r2SCAN + spin-orbit coupling gives electron transport in monoclinic CaGeO3 (space group C2/c, monoclinic) a thermopower S with 1e+18 carriers/cm³ at 600 K of -480 μV/K, a thermopower S with 1e+19 carriers/cm³ at 600 K of -285 μV/K and a thermopower S with 1e+20 carriers/cm³ at 600 K of -115 μV/K.